When a (100) slab of ZrHfN2O (I4mm) (t_film = 6.0 Å) is calculated with MACE-MPA-0 (machine-learned potential), the surface energy is 1.14 J/m².
When a (110) slab of WNbGe4 (C2/m) (t_film = 6.2 Å) is calculated with DFT-PBEsol, the surface energy is 1.90 J/m².
When a (10-10) slab of MoTaAs2 (P-3m1) (t_film = 11.5 Å) is calculated with DFT (r2SCAN), the surface energy is 1.40 J/m².
We ran MEAM (force field) on a (100) slab of Pt7V (I4/mmm) (t_film = 7.8 Å) and found that its surface energy is 2.43 J/m².
We ran DFT (r2SCAN) on the (001) surface of BaNi3Ga2 (P-1) (13.9 Å film) and found that its surface energy is 0.81 J/m².
We ran PET-OMat-S (machine-learned potential) on the (010) surface of MgBe2S3 (Cc) (16.4 Å film) and found that its surface energy is 0.54 J/m².
When a (10-10) slab of Zr6GeBi2 (P-62m) (t_film = 6.6 Å) is calculated with PET-OMat-S (machine-learned potential), the surface energy is 1.12 J/m².
We ran MEAM (force field) on a (311) slab of face-centered cubic Pd (t_film = 5.8 Å) and found that its surface energy is 1.73 J/m². As measured, Pd (fcc, Fm-3m) has a mean surface energy of 2.1 J/m².
We ran DFT-PBEsol on a (010) slab of Al8CuRh2 (C2/m) (t_film = 20.4 Å) and found that its surface energy is 1.27 J/m².
We ran DFT (r2SCAN) on a (100) slab of NbTaHf2Ge2 (Immm) (t_film = 5.7 Å) and found that its surface energy is 2.45 J/m².
We ran DFT (r2SCAN) on a (11-20) slab of In2AgAuNi (P3m1) (t_film = 4.4 Å) and found that its surface energy is 0.88 J/m².
When a (101) slab of Ag2Au4Ca (I4/mmm) (t_film = 12.8 Å) is calculated with r²SCAN+SOC (remark: doubtful: it includes the strain energy of another functional's geometry), the surface energy is 0.96 J/m².
We ran DFT (r2SCAN) on the (11-20) surface of ZrAgAl (P-6m2) (9.0 Å film) and found that its surface energy is 1.70 J/m².
We ran DFT (r2SCAN) on a (111) slab of UGe3 (Pm-3m) (t_film = 4.8 Å) and found that its surface energy is 1.31 J/m².
We ran DFT (r2SCAN) on a (0001) slab of D024 Pd3Zr (P63/mmc) (t_film = 20.7 Å) and found that its surface energy is 1.79 J/m².
We ran EAM (force field) on the (110) surface of AuAg4 (I4/m) (9.1 Å film) and found that its surface energy is 1.07 J/m².
We ran hybrid DFT (HSE06) on the (100) surface of Rb2NaHgF6 (I4/m) (12.3 Å film) (remark: doubtful: it includes the strain energy of another functional's geometry) and found that its surface energy is 0.28 J/m².
When a (100) slab of ZrSi2-type HfGe2 (t_film = 9.5 Å) is calculated with DFT (r2SCAN) (remark: doubtful: the cell's symmetry or starting geometry may have kept it from a lower structure), the surface energy is 1.71 J/m².
When the (100) surface of MgTiIrPt (I-4m2) (4.1 Å film) is calculated with DFT-PBEsol, the surface energy is 1.88 J/m².
We ran PET-OMAD-S (machine-learned potential) on a (100) slab of CaCs2ClI3 (Immm) (t_film = 10.7 Å) and found that its surface energy is 0.15 J/m².
We ran MACE-MPA-0 (machine-learned potential) on the (110) surface of Sc3CoIn2 (P4/mmm) (6.7 Å film) and found that its surface energy is 1.13 J/m².
We ran hybrid DFT (HSE06) on a (100) slab of Zn2Co5Mn (I4/mmm) (t_film = 8.0 Å) (remark: doubtful: it includes the strain energy of another functional's geometry) and found that its surface energy is 1.45 J/m².
We ran MS-PBEl on a (110) slab of ZnCuLaMg (F-43m) (t_film = 9.7 Å) (remark: doubtful: it includes the strain energy of another functional's geometry) and found that its surface energy is 0.92 J/m².
We ran hybrid DFT (HSE06) on a (110) slab of AlPt5Mg4 (P4/mmm) (t_film = 8.3 Å) (remark: doubtful: it includes the strain energy of another functional's geometry) and found that its surface energy is 1.54 J/m².